{"formula": "LuInTa2O8", "sg": "P2", "xc": "DFT-PBEsol", "ε(0)": 19.0}
{"formula": "Hf2Ti2CN3", "sg": "R-3m", "xc": "PET-MAD-S 1.6 (machine-learned potential)", "B0 [GPa]": 221}
{"formula": "In₂WO₆", "sg": "P4₂/mnm", "case": "(001) surface plane, t_film = 19.3 Å", "xc": "DFT-PBE", "ionisation energy [eV]": 4.78}
{"formula": "InAlO₃", "sg": "Cm", "xc": "vdW-DF-C09", "electron band mass [m_e]": 0.24}
{"formula": "antimony(III) telluride", "sg": "R3̄m", "case": "freestanding sheet, layer number N = 1", "xc": "DFT (LDA)", "cleavage energy [J/m^2]": 0.31}
{"formula": "TiVSi₄", "sg": "F222", "xc": "DFT-PBE", "electronic density of states near the Fermi level (within about 0.2 eV) [states/eV per atom]": 0.328}
{"formula": "Zn4S3Se", "sg": "Cm", "case": "(010) surface, 9.8 Å film", "xc": "r2SCAN+rVV10", "ionisation energy [eV]": 6.25}
{"formula": "InGaP₂", "sg": "P3m1", "case": "V(P)[0] center (next to 3 Ga and 1 In), 36-atom host supercell", "xc": "DFT-HSE06", "remark": "doubtful", "total spin moment per cell [μB]": 1}
{"formula": "nickel disilicide", "case": "film, in (111) orientation,, thickness ≈ 9 Å, V substituted for the outermost Si", "xc": "BLYP", "net magnetic moment μ [Bohr magnetons per atom]": 0.27}
{"formula": "LiBaPdH3", "sg": "P63/mmc", "xc": "MACE-MPA-0 (machine-learned potential)", "heat of formation [eV atom⁻¹]": -0.47}
{"formula": "HfFePb", "sg": "P6̄2m", "xc": "DFT-PBE", "net magnetic moment μ [Bohr magnetons per atom]": 0.42}
{"formula": "SnSiO₄", "sg": "C222₁", "xc": "DFT-PBEsol", "atomic volume [Å3/atom]": 16.3}
{"formula": "ScInN₂", "sg": "P4/mmm", "case": "(110) surface plane, t_film = 4.6 Å", "xc": "DFT (LDA)", "remark": "doubtful: it includes the strain energy of another functional's geometry", "surface energy per unit area [J/m^2]": 1.19}
{"formula": "PtPdCo₂SiGe₃", "sg": "Pm", "xc": "MACE-MPA-0 (machine-learned potential)", "B0 [GPa]": 149}
{"formula": "Mo₄GaS₈", "sg": "F4̄3m", "case": "(001) surface plane, t_film = 9.7 Å", "xc": "DFT (LDA)", "remark": "doubtful: it includes the strain energy of another functional's geometry", "surface energy per unit area [J/m^2]": 0.73}
{"formula": "ZrTiC₂", "sg": "Pmmn", "xc": "DFT-PBE", "atomic volume [Å3/atom]": 11.7}
{"formula": "lutetium", "sg": "P6₃/mmc", "case": "(0001) surface plane, t_film = 10.9 Å", "xc": "DFT-PBE", "electronic density of states near the Fermi level (within about 0.2 eV) [states/eV per atom]": 2.342}
{"formula": "MgCdSn₂O₆", "sg": "R3", "case": "Zn(Cd) center, sublattice concentration 1/4", "xc": "DFT (LDA)", "theoretical width of the largest electronic gap close to EF [eV]": 1.606, "theoretical E_LUMO − E_HOMO [eV]": 1.606}
{"formula": "fcc nickel", "case": "Ag(Ni) center, sublattice concentration 1/27", "xc": "DFT-PBE", "substitution energy [eV]": 1.16}
{"formula": "LiPd₂Sn", "sg": "Fm3̄m", "case": "Zn(Li) center, sublattice concentration 1/8", "xc": "DFT-r2SCAN", "electronic density of states near the Fermi level (within about 0.4 eV) [states/eV per atom]": 0.377}
{"formula": "carbon", "case": "P(C) center in a sheet, sublattice concentration 1/32", "xc": "WC", "remark": "doubtful", "theoretical width of the largest electronic gap close to EF [eV]": 0.397}
{"formula": "HfZrO4", "sg": "Pc", "case": "(010) surface, 10.0 Å film", "xc": "DFT (LDA)", "average nearest-neighbor distance ⟨dNN⟩ [Å]": 2.043, "vertical distance between the film's topmost and bottommost nuclei [Å]": 9.180, "shortest interatomic distance [Å]": 1.952}
{"formula": "pyrochlore bismuth stannate", "xc": "DFT-PBEsol", "theoretical VBM–CBM gap [eV]": 2.68, "measured": "Bi2Sn2O7 (phase not stated): optical gap 2.75 eV (Tauc plot, hydrothermal powder, UV-vis diffuse reflectance)"}
{"formula": "tungsten mononitride", "sg": "P6₃mc", "case": "Nᵢ[0] center, 36-atom host supercell", "xc": "DFT-PBEsol", "electronic density of states near the Fermi level (within about 0.4 eV) [states/eV per atom]": 0.524}
{"formula": "GaAl₃B₂As₆", "sg": "Cm", "xc": "PET-OMat-S (machine-learned potential)", "isotropic aggregate VS [km/s]": 3.395, "Debye temperature derived from elastic moduli [K]": 412.3}
{"formula": "BaSrCa4F12", "sg": "C2/m", "xc": "WC", "remark": "doubtful: it includes the strain energy of another functional's geometry", "mixing energy relative to BaCa₂F₆ and SrCa₂F₆ in the Immm structure [meV/atom]": 2.032}
{"formula": "InGa₂SbAs₂", "sg": "P3m1", "case": "(112̄0) surface plane, t_film = 8.6 Å", "xc": "AM05", "electron affinity (EA) [eV]": 3.75}
{"formula": "FeCo₃", "sg": "Fm3̄m", "xc": "DFT-PBEsol", "atomic volume [Å3/atom]": 10.7}
{"formula": "Bi2ScFeO6", "sg": "R3", "xc": "DFT (LDA)", "largest on-site spin moment [μB]": 4.075}
{"formula": "HfZr₄N₅", "sg": "C2/m", "case": "C(N) center (site 1 of 3), sublattice concentration 1/15", "xc": "r2SCAN+rVV10", "remark": "doubtful: it includes the strain energy of another functional's geometry", "substitution energy [eV]": 1.64}
{"formula": "In₃P₂As", "sg": "P3m1", "case": "(112̄0) surface plane, t_film = 6.3 Å", "xc": "PBE+D3", "electron affinity (EA) [eV]": 4.57}
{"formula": "SnGe₄SeTe₄", "sg": "Cm", "case": "Sn(Ge)[0] center (site 2 of 4), 30-atom host supercell, chemical potentials taken from the elemental phases", "xc": "MACE-MPA-0 (machine-learned potential)", "remark": "doubtful: it includes the strain energy of another functional's geometry", "formation enthalpy [eV]": -0.23}